Computed values

Formula & Space group & Case & Method & Remark & Result \\
\hline
intermetallic OsAl & Pm-3m & unsupported nanowire of diameter 1.21 nm with its axis along [110], made, Al$_{18}$Os$_{18}$ per period, 36 atoms in total & PBEsol on rescaled r²SCAN geometries & functionals differ widely on its moments & largest atomic moment, m$_{max}$ 0.05 Bohr magnetons; minimum local magnetic moment (negative if antiparallel to the largest) 0.00 Bohr magnetons; sum of local magnetic moments per 36-atom cell 0.14 Bohr magnetons \\
1L-TiOF$_2$ in the NbOI$_2$-type phase & - & optimized from a polar starting geometry & LDA & the same calculation in r2SCAN+rVV10 missed its lab check; the polar form is unstable; another form is lower than the polar one & metal polar displacement along the M–O chain axis 0.154 angstrom \\
3C-silicon carbide & - & substitutional P impurity at the Si site complexed with the Si vacancy, 3C polytype, charge 0, spin 3/2, about Cs symmetry, nucleus: Si with 4 C at 1.84 to 1.90 Å, 1.84 Å from the atom with the most spin, mean of 2 alike & PBEsol on HSE06 geometries & - & net spin within the atom's Voronoi cell 0.014 electrons \\
amorphous SiBCN (hydrogen content 8 at.%, cell composition Si$_{28}$B$_{24}$N$_{54}$C$_8$H$_{10}$) & - & reaction Si-C + CH3OH → Si-OCH3 + H-C of one molecule with one Si-C bond, one site chosen for a low TS energy: bond length 1.82 Å, Si under attack bound to 3 N and 1 C, departing C bound to 1 B and 2 Si at 106° and 133° from the bond & transition-state theory on r²SCAN+rVV10 & not checked against measurements; the glass is a bond-switching model; other bonds change too; the attacked bond doesn't fully break; no tunnelling or back reaction & decadic logarithm of the kinetic prefactor in s⁻¹ with the zero-point vibrational term at 25 °C 14.2; decadic logarithm of the kinetic prefactor in s⁻¹ with the zero-point vibrational term at 400 °C 13.0; decadic logarithm of the kinetic prefactor in s⁻¹ with the zero-point vibrational term at 900 °C 12.6 \\
β-gallium oxide & - & substitutional Li impurity at the Ga site complexed with a substitutional Zr impurity at the Ga site, charge 0, spin 1/2, on the Ga site with 4 O at a mean 1.84 Å and the Ga site with 6 O at a mean 2.00 Å, about C1 symmetry, nucleus: O with 3 Ga at 1.85 to 2.00 Å, 2.49 Å from the atom with the most spin & HSE06 & - & smallest-magnitude principal value of the ¹⁷O hyperfine tensor -10.9 MHz; oxygen-17 hyperfine interaction tensor eigenvalue with the middle absolute value -11.0 MHz; largest-magnitude principal value of the ¹⁷O hyperfine tensor -81.7 MHz; core-polarization contribution to the ¹⁷O isotropic hyperfine coupling constant 19.9 MHz \\
gaseous BH2Et & - & name: ethylborane & binary-encounter-Bethe (BEB) theory on G0W0 levels//ωB97X-D3(BJ) & not checked against measurements & rate coefficient for ionization by electron impact (Maxwell–Boltzmann distribution, k_BT_e = 2 eV) 1.2e-16 m³/s; rate coefficient for ionization by electron impact (Maxwell–Boltzmann distribution, k_BT_e = 3 eV) 1.3e-15 m³/s; rate coefficient for ionization by electron impact (Maxwell–Boltzmann distribution, k_BT_e = 5 eV) 1e-14 m³/s; rate coefficient for ionization by electron impact (Maxwell–Boltzmann distribution, k_BT_e = 10 eV) 5.8e-14 m³/s \\
NH$_2$/Ir(100) & - & periodic surface cell of 1.19 square nanometres & rev-vdW-DF2 & the surface itself rearranges; a forced packing, past saturation & work function Φ at 14.3 nm⁻² 2.76 eV; adsorbate Bader charge, averaged over the adlayer, at 14.3 adsorbates/nm² -0.31 e \\
SiH$_3$CH$_3$ on Si-terminated tetragonal WSi$_2$(112) with 14.5 preadsorbed Si atoms/nm² & - & periodic surface cell of 1.24 square nanometres & rev-vdW-DF2 & the surface itself rearranges; the layer rearranges into a lower form than its reference; an adsorbed state may be short-lived; the search may have missed a lower arrangement of the layer & q$_{ads}$ (Bader) -0.03 e; adsorption-induced work function change -0.05 eV; highest harmonic wavenumber of the adsorbate 3018 1/cm \\
reaction Al(C2H5)(Cp)* → Al(Cp)* + C2H5* on Al-terminated D023-ZrAl3(110) & - & - & RPBE//rev-vdW-DF2 & this method puts whole depositions too far uphill & energy change of the surface reaction, each species adsorbed on its own -0.37 eV \\
the gas-phase dissociative ionization e⁻ + SiMe(NMe2)2 → SiMe(NMe2) + NMe2⁺ (rearranged) + 2 e⁻ & - & - & r²SCAN-D4//ωB97X-D3(BJ) & not checked against measurements & thermochemical onset at 0 K 8.25 eV \\
ordered Ga$_{0.25}$Al$_{0.75}$P & P-43m & substitutional Ba impurity at the Ga site, ordered phase of the alloy & DD-RSH-CAM & this method missed its lab check & transition level ε(+1/0) measured from the VBM 0.56 eV; donor ionization energy (+1/0) 1.90 eV; acceptor ionization energy (0/−1) 1.09 eV; transition level ε(0/−1) measured down from the CBM 1.37 eV \\
fluorinated (001) surface of monoclinic ZrO$_2$ with a bridging F coverage of 7.5 nm⁻² & - & surface O atom (bonded to 2 Zr, and to Si of the adsorbate; level with the adsorbate-free surface's top heavy atom) beside reacted SiMe3Cl (split into C3H9Si (on O) and Cl (on Zr)), surface coverage 0.93 nm⁻² & HSE06 ΔSCF on r²SCAN+rVV10 geometries & its lab check passed, but had no case like this; other products may be lower & O 1s core-level binding energy (CLBE, from the surface's pre-adsorption vacuum level, aligned to one measured peak) 536.82 eV; O 1s binding energy shift relative to the substrate peak 0.64 eV \\